First-principles data

formula; system; method; Te IAO atomic charge [e]; ligand IAO charge, citrate [e]; aqua ligand charge (IAO) [e]; average net charge per OH⁻ ligand from IAO population analysis [e]; max q_IAO(H) [e]
[Te(C6H6O7)(OH)2(H2O)] dissolved in water; "distorted octahedral, singlet, ligand bound by 1 alcohol O and 2 carboxyl O, protonated at carboxyl O ×2; ligand, in any protonation state: citrate"; ωB97M-V/SMD//B3LYP-D4 with no outer waters; 2.12; -1.24; 0.07; -0.47; 0.434